When a 5-layer stack of MoS2 in AbA CaC BcB CbC BcB stacking (sites lettered from the bottom, anions in capitals) is calculated with HSE06 on r²SCAN+rVV10 geometries (remark: not checked against measurements), the valence band maximum relative to the vacuum above (at Γ) is -5.732 eV, the share of the valence band maximum on layer 1 from the bottom is 14 %, the share of the valence band maximum on layer 2 from the bottom is 41 %, the share of the valence band maximum on layer 3 from the bottom is 31 %, the share of the valence band maximum on layer 4 from the bottom is 12 % and the share of the valence band maximum on layer 5 from the bottom is 2 %. When tetragonal (P42/nmc) ZrO2 with Al on 12.5% of the cation sites, Si on 6.25% of the cation sites and compensating vacancies on 3.12% of the O sites (stress-free, one quasi-random Zr26Al4Si2O62 cell) is calculated with r2SCAN (remark: not checked against measurements), the mean optical permittivity is 4.71. When SiN(C(CH3)(NCH3))(CH3)_ad → Me-amd_ad + Si_ad at the nickel (111) surface (Me-amd: N,N'-dimethylacetamidinate) is calculated with r²SCAN+rVV10//rev-vdW-DF2 (remark: not checked against measurements), the reaction energy (each species adsorbed separately) is -0.03 eV. When a Ga atom (bonded to 4 N at 1.94 to 1.95 Å; 6.1 Å into the GaN from the interface at the Ga face (0001) of GaN) in a stack of HfO2 on GaN(0001) is calculated with PBEsol ΔSCF on HSE06 geometries (remark: atoms' shifts narrowly missed their lab check; one small model of the interface), the core-level Ga 2p binding-energy shift (relative to the mean line inside the GaN) is 0.00 eV, the initial-state part of the Ga 2p shift (relative to the mean line inside the GaN) is 0.00 eV and the final-state (screening) part of the Ga 2p shift (relative to the mean line inside the GaN) is 0.00 eV. When Br⁻ production by DEA to gas-phase BiBr2 with BiBr as the neutral fragment is calculated with PBE0-D3(BJ)//ωB97X-D3(BJ) (remark: not checked against measurements), the thermochemical threshold energy at 0 K is -0.93 eV. When substitutional Si on the Ge site at the I3 (T2) (0001) stacking fault in germanium (Ge) (P6_3/mmc) (charge 0, relative to its site in the bulk) is calculated with PBEsol on rescaled r²SCAN geometries (VASP) (remark: not checked against measurements), the site energy (1.2 Å from the fault's middle, in hexagonal stacking) is 0.009 eV and the site energy (2.1 Å from the fault's middle, in cubic stacking) is -0.009 eV. When layered hexagonal (held flat) Al0.67Sc0.33N with B on 8.33% of the cation sites (clamped to the wurtzite phase's (0001) plane at +3% biaxial strain, one quasi-random Al28Sc16B4N48 cell) is calculated with LDA (remark: not checked against measurements), the energy relative to the wurtzite film is 79.8 meV per formula unit. When initially unpassivated, dimerized diamond (100) in the symmetric (2×1) structure, after adsorbing 11.9 fluorine atoms per nm² (1.01 nm² cell) is calculated with r²SCAN+rVV10 (remark: r2SCAN+rVV10's magnetism here may be an artefact), the mean Bader charge (added F bonded to 1 C) is -0.65 e and the mean F-C bond length (added F bonded to 1 C) is 1.352 Å. We ran rev-vdW-DF2 on Na on W's site in free-standing monolayer 2H-WSe2 (remark: a lower bound, as the guest's own compounds aren't counted; not checked against measurements) and found that its formation energy when neutral (W-rich, with Na from bcc Na) is 3.87 eV and its formation energy when neutral (Se-rich, with Na from bcc Na) is 2.39 eV. We ran HISS on F_O in a-InGaZnO4 (cooling rate 270 K/ps) (at an O site originally bonded to Ga at 1.88 Å, Ga at 1.91 Å, Zn at 2.09 Å, In at 2.28 Å, Fermi level at the conduction band minimum, against ½F2 and ½O2) (remark: a learned potential made the glass; not checked against measurements; one site in one model; may include the glass's own relaxation) and found that its formation energy (charge +1) is -0.13 eV. When the reaction Mo(NtBu)2(NMe2)* + H2 → MoH(NtBu)2* + HNMe2 on amorphous Si3N4 with 4.3 NH2 and 4.3 NH per nm², carrying the product of N-H* + Mo(NtBu)2(NMe2)2 → N-Mo(NtBu)2(NMe2)* + HNMe2 (2.33 nm² cell) is calculated with ωB97M-V//r²SCAN+rVV10 (remark: not checked against measurements; its edge-sharing tetrahedra may be unusually reactive; one patch of a glass that a learned potential made; the adsorbed and transition states count from slightly different forms of the surface; the reference surface relaxed to a lower form; the slab has a lower form), the activation barrier (from the adsorbed state) is 1.50 eV. We ran rev-vdW-DF2 on r²SCAN+rVV10 geometries on one Ne atom in HfO2 in non-crystalline form (remark: not checked against measurements; a learned potential made the glass; in some cells the gas only turns or shifts at the saddle, or a lower path may be missing, or a structure isn't fully relaxed) and found that its barrier to diffusion (highest point of the easiest path through the glass, relative to the lowest site, median over 5 cells) is 2.20 eV. We ran transition-state theory on r²SCAN+rVV10 on the reaction Si-H + HF → Si-F + H2 of one molecule with one Si-H bond in hydrogenated amorphous silicon carbide (SiC:H) with 42% H (modelled as Si40C44H60) (at one 1.51 Å bond picked as typical, with the attacked Si bonded to 1 H and 3 C, and the leaving H to 1 Si) (remark: not checked against measurements; the glass is a bond-switching model; no tunnelling or back reaction) and found that its log10 of the prefactor in s⁻¹ (including the zero-point term, 900 °C) is 12.1. We ran r2SCAN on an O vacancy near the (0001)-oriented 4H-SiC/Al2O3 interface (5.3 Å into the amorphous Al2O3 from interface 2, the C face, (000-1), of 4H-SiC against Al2O3, at a site bonded to 3 Al) (remark: one site in one model; not converged with the cell's size; a lower structure may be missing; the same calculation in HSE06 missed its lab check) and found that its effective correlation energy U (charge +1) is -0.77 eV. When tetragonal (P42/nmc) Hf0.5Zr0.5O2 with Al on 12.5% of the cation sites, Ti on 6.25% of the cation sites and compensating vacancies on 3.12% of the O sites (stress-free, one quasi-random Hf13Zr13Al4Ti2O62 cell) is calculated with HSE06 (remark: not checked against measurements; the tetragonal cell is distorted, and is tetragonal only on average), the mean optical permittivity is 4.34. We ran HSE06 on r²SCAN geometries on the intrinsic SF on (111) in boron nitride (BN) (F-43m) (under 3% tensile strain along the plane's normal, counting the work against that constant stress) and found that its step in an electron's potential energy across the fault (going towards the cation face) is 0.087 eV. We ran transition-state theory on RPBE//r²SCAN+rVV10 on the reaction Cl* + H* → HCl(g) (recombinative desorption) at neighbouring atoms of two dimers in one row (Ge-Cl and Ge-H) on otherwise clean Si0.5Ge0.5(001)-(2×1) strained to the Si lattice constant (−2.0%) (2.36 nm² cell) (remark: r2SCAN+rVV10 missed its lab check on barriers; one random arrangement of the alloy; the products lie above the transition state; the saddle may be that of another motion) and found that its log10 of the rate constant of crossing the barrier in s⁻¹ (400 °C) is 6.0, its log10 of the rate constant of crossing the barrier in s⁻¹ (600 °C) is 7.9, its log10 of the rate constant of crossing the barrier in s⁻¹ (800 °C) is 9.1 and its log10 of the rate constant of crossing the barrier in s⁻¹ (1000 °C) is 10.0. When a Cl atom (bonded to Al of the surface; one of 4 alike) of intact adsorbed SnCl4 on bare NiAl(110) (coverage 1.08 per nm²) is calculated with PBEsol ΔSCF on r²SCAN+rVV10 geometries (remark: its lab check passed, but had no case like this; partly dissociated, with a bond stretched by over 18%; at best metastable, as a reacted form is lower), the core-level Cl 2p3/2 binding energy (from the Fermi level, calibrated to one measured line) is 198.16 eV. We ran r2SCAN on the H–Be complex (H_{i}–Be_{Ga}) in gallium nitride (GaN) (charge 0, C3v symmetry, atom: the defect's H, with 1 N as neighbours) and found that its distance H···N (to the nearest acceptor that the N-H faces) is 2.49 Å, its distance N···N (to the nearest acceptor that the N-H faces) is 3.31 Å and its angle N-H···N (to the nearest acceptor that the N-H faces) is 137 degrees. When a free-standing (101) film of 4 cation layers cut from tetragonal (P42/nmc) ZrO2 (indexed on a 3.6 × 3.6 × 5.2 Å cell, bare) is calculated with r²SCAN+rVV10 (remark: not checked against measurements), the mean bond length of O bound to 3 cations (at the surface) is 2.24 Å, the mean Bader charge of O bound to 3 cations (at the surface) is -1.34 e, the mean bond length of O bound to 4 cations (at the surface) is 2.21 Å and the mean Bader charge of O bound to 4 cations (at the surface) is -1.34 e. We ran r²SCAN with HSE06 band edges on the Cr interstitial (Cr_{i}) in alpha-aluminum fluoride (R-3c) (remark: a lower state may be missing; the guest may have taken a host atom's site) and found that its highest stable charge is 3 e. When clean TiN(100) with adsorbed N2 (coverage 0.86 per nm², intact) is calculated with r²SCAN+rVV10 (remark: this method missed its lab check; the program warned about an electronic state), the adsorption energy (negative if bound) is -0.54 eV. When Rh single atom on pristine 1T-phase HfSe2 monolayer, free-standing is calculated with rev-vdW-DF2 on r²SCAN+rVV10 geometries (remark: not checked against measurements; may not be converged), the barrier to pass through the sheet from where it lands is 1.41 eV. We ran PBE0-D3(BJ)//ωB97X-D3(BJ) on the gas-phase dissociative ionization e⁻ + ZnEt2(py) → ZnEt2 + pyridine⁺ + 2 e⁻ (py: pyridine) (remark: not checked against measurements) and found that its thermochemical threshold energy at 0 K is 9.35 eV.